Computed values

crystal & symmetry & system & method & ionization potential [eV] \\
\hline
CsAsF4 & C2 & (100) surface, 11.4 Å film & DFT-PBEsol & 6.9 \\